Mo(110) (clean surface), reaction MoO2Cl2 → MoO2Cl2* (between the inhibitors) at a full inhibitor layer of trimethoxy(propyl)silane (bound by Si(nPr)(OMe)3 → SiC5H13O2* + CH2O* + ½ H2; 2.0 per nm²), 1.54 nm² cell, gas at 10 Pa / transition-state theory on rev-vdW-DF2//r2SCAN+rVV10 (remark: not checked against measurements; from a constrained structure, not a true saddle; the adsorbed precursor is ionized, so this holds only at about one per cell; the top may be a constrained point on the way into the layer; with estimated vibrations) / lg(r_net / s⁻¹) per site, competing pathways excluded, T = 250 °C: 4.2 / lg(r_net / s⁻¹) per site, competing pathways excluded, T = 400 °C: 3.7 / lg(r_net / s⁻¹) per site, competing pathways excluded, T = 550 °C: 3.1